First-principles data

two WSSe layers stacked halfway between AbA BcB and AbA CaC, the top one Se-W-S and the bottom one S-W-Se from below, 4 GPa out-of-plane compression, bottom-to-top site notation, anions capitalized by LDA (remark: not checked against measurements) -> generalized stacking fault energy (enthalpy) relative to AbA BcB 42.97 meV per unit cell, interlayer distance between facing atomic planes 2.924 angstrom